Q: What does GGA-PBEsol give for AlNi6Pt (P4/mmm)?
A: The density of states within about 0.2 eV of the Fermi energy is 1.405 states/eV per atom, the spin polarisation near the Fermi level is -57.08 % and the maximum site-projected spin moment is 0.367 μB.

Task: estimate the GGA-PBE result for copper indium oxide (P3m1) (ε_biax = -1.5% in the (0001) plane).
Answer: density of states within about 0.2 eV of the Fermi energy 0.451 states/eV per atom, mean Fermi velocity ⟨v_F⟩ 1.858 10⁵ m/s, strain energy 3.525 meV per atom and average in-plane stress (tensile positive) -2.686 GPa

Task: estimate the HSE06@PBE result for Sr2HfPbO6 (Amm2).
Answer: calculated minimum direct energy gap 3.065 eV

Task: estimate the DFT-LDA result for a two-dimensional (2D) nanosheet of tin telluride.
Answer: average in-plane Young's modulus of the sheet 53.73 N/m

Experiment gives SrSnO3 (Pnma) a band gap of 3.93 eV.
Task: estimate the GW (G₀W₀@LDA) result for cubic strontium stannate (Pm-3m).
Answer: calculated band gap E_g 2.60 eV

Task: estimate the GGA-PBE result for AlNi6Mn (P4/mmm).
Answer: density of states within about 0.2 eV of the Fermi energy 0.895 states/eV per atom, spin polarisation near the Fermi level -31.97 % and maximum site-projected spin moment 3.186 μB

Q: What does BLYP give for a two-dimensional (2D) nanosheet of VSSe (+1% equibiaxial in-plane strain)?
A: The maximum site-projected spin moment is 1.088 μB, the strain energy is 2.158 meV per atom and the mean in-plane stress (σ_xx + σ_yy)/2 (negative in compression) is 1.027 N/m.

Task: estimate the GGA-PBEsol result for ZnLaRbO3 (Imm2) (pressure: 2 GPa).
Answer: lattice constant a 3.524 Å, lattice parameter b 4.213 Å, lattice parameter c 12.48 Å, ρ 6.055 g/cc, mean nearest-neighbor separation 2.138 Å and average of the 4 shortest interatomic distances from the Zn site 2.043 Å

Task: estimate the GGA-PBEsol result for Al4CuMgO8 (F-43m) (+2% strain applied along the [001] axis).
Answer: atomic volume 9.5 A^3/atom

Task: estimate the SevenNet-0 (machine-learned potential) result for ZnZrO3 (R3c).
Answer: G_H 60.52 GPa, polycrystalline Young's modulus (Hill) 161.7 GPa, Hill-averaged Poisson ratio 0.336, aggregate compressional wave velocity V_P 6.620 km s⁻¹, aggregate shear-wave velocity V_S 3.288 km s⁻¹ and Debye temperature from elastic constants 478.0 K

Q: What does PBE+D3 give for ordered CGe0.5Si0.5 (C2/m) (pressure: 1.5 GPa)?
A: The density of states within about 0.2 eV of the Fermi energy is 0.152 states/eV per atom.

Task: estimate the r²SCAN result for ordered Ge0.5Si2.5N4 (Pm) (ε_biax = +2% in the (001) plane).
Answer: lattice constant a 7.816 Å, lattice parameter b 2.994 Å, lattice parameter c 7.640 Å, ρ 3.512 g/cc, mean nearest-neighbor separation 1.745 Å and minimum distance from N to its nearest neighbors 1.713 Å

Task: estimate the r²SCAN result for Ba2Sb2O5 (P21/c) (+2% biaxial strain in the (001) plane, other dimensions held).
Answer: average in-plane stress (tensile positive) 3.124 GPa

Q: What does GGA-PBEsol give for Zn3Mg4O7 (Cm) (+3% strain along [001], no Poisson relaxation)?
A: The strain energy is 8.121 meV per atom and the uniaxial tensile stress (negative in compression) is 9.396 GPa.

Q: What does r²SCAN give for MgTe3 (P-42_1m)?
A: The lowest zone-center optical phonon frequency (negative if imaginary) is 31.77 1/cm.

Task: estimate the GGA-PBE result for KLaZrTiO6 (P2/m) (at 6 GPa).
Answer: lattice constant a 5.541 Å, lattice parameter b 4.033 Å, lattice parameter c 5.732 Å, ρ 5.355 g/cc, mean nearest-neighbor separation 2.108 Å and minimum distance from Zr to its nearest neighbors 2.017 Å